First-principles data

r2SCAN run on Ni-B-P glass (40 at.% B and 8 at.% P, balance Ni) (remark: a learned potential made the glass) finished: harmonic lattice specific heat CV at 100 K = 0.230 J g⁻¹ K⁻¹, harmonic lattice specific heat CV at 150 K = 0.345 J g⁻¹ K⁻¹, harmonic lattice specific heat CV at 200 K = 0.426 J g⁻¹ K⁻¹, harmonic lattice specific heat CV at 250 K = 0.483 J g⁻¹ K⁻¹, harmonic lattice specific heat CV at 300 K = 0.524 J g⁻¹ K⁻¹, harmonic lattice specific heat CV at 400 K = 0.576 J g⁻¹ K⁻¹
r²SCAN+rVV10 run on B-Ca-O glass (cation ratio B:Ca = 55:45) (remark: a learned potential made the glass) finished: harmonic lattice specific heat CV at 100 K = 0.333 J g⁻¹ K⁻¹, harmonic lattice specific heat CV at 150 K = 0.495 J g⁻¹ K⁻¹, harmonic lattice specific heat CV at 200 K = 0.619 J g⁻¹ K⁻¹, harmonic lattice specific heat CV at 250 K = 0.718 J g⁻¹ K⁻¹, harmonic lattice specific heat CV at 300 K = 0.800 J g⁻¹ K⁻¹, harmonic lattice specific heat CV at 400 K = 0.923 J g⁻¹ K⁻¹
r²SCAN+rVV10 run on Al-Sr-Hf-Si-O glass (cation ratio Al:Sr:Hf:Si = 64:22:7:7) (remark: a learned potential made the glass) finished: harmonic lattice specific heat CV at 100 K = 0.215 J g⁻¹ K⁻¹, harmonic lattice specific heat CV at 150 K = 0.330 J g⁻¹ K⁻¹, harmonic lattice specific heat CV at 200 K = 0.426 J g⁻¹ K⁻¹, harmonic lattice specific heat CV at 250 K = 0.504 J g⁻¹ K⁻¹, harmonic lattice specific heat CV at 300 K = 0.565 J g⁻¹ K⁻¹, harmonic lattice specific heat CV at 400 K = 0.649 J g⁻¹ K⁻¹
r2SCAN run on non-crystalline Fe-Co-B (34 at.% Co and 15 at.% B, balance Fe) (remark: a learned potential made the glass) finished: harmonic lattice specific heat CV at 100 K = 0.231 J g⁻¹ K⁻¹, harmonic lattice specific heat CV at 150 K = 0.326 J g⁻¹ K⁻¹, harmonic lattice specific heat CV at 200 K = 0.381 J g⁻¹ K⁻¹, harmonic lattice specific heat CV at 250 K = 0.414 J g⁻¹ K⁻¹, harmonic lattice specific heat CV at 300 K = 0.436 J g⁻¹ K⁻¹, harmonic lattice specific heat CV at 400 K = 0.461 J g⁻¹ K⁻¹
r²SCAN+rVV10 run on Si-N-O glass (43 at.% N and 10 at.% O, balance Si, 2.877 g/cc) (remark: a learned potential made the glass) finished: harmonic lattice specific heat CV at 500 K = 0.950 J g⁻¹ K⁻¹, harmonic lattice specific heat CV at 600 K = 1.01 J g⁻¹ K⁻¹
r²SCAN+rVV10 run on B20.3Si19.5O42.2N18.1 glass (remark: a learned potential made the glass) finished: harmonic lattice specific heat CV at 500 K = 1.08 J g⁻¹ K⁻¹, harmonic lattice specific heat CV at 600 K = 1.17 J g⁻¹ K⁻¹
r²SCAN+rVV10 run on Zr-Al-Hf-Si-O glass (cation ratio Zr:Al:Hf:Si = 42:23:18:17) (remark: a learned potential made the glass) finished: harmonic lattice specific heat CV at 500 K = 0.557 J g⁻¹ K⁻¹, harmonic lattice specific heat CV at 600 K = 0.581 J g⁻¹ K⁻¹
r²SCAN+rVV10 run on (Zr0.61Si0.39)O2 glass (remark: a learned potential made the glass) finished: harmonic lattice specific heat CV at 100 K = 0.200 J g⁻¹ K⁻¹, harmonic lattice specific heat CV at 150 K = 0.312 J g⁻¹ K⁻¹, harmonic lattice specific heat CV at 200 K = 0.402 J g⁻¹ K⁻¹, harmonic lattice specific heat CV at 250 K = 0.471 J g⁻¹ K⁻¹, harmonic lattice specific heat CV at 300 K = 0.525 J g⁻¹ K⁻¹, harmonic lattice specific heat CV at 400 K = 0.599 J g⁻¹ K⁻¹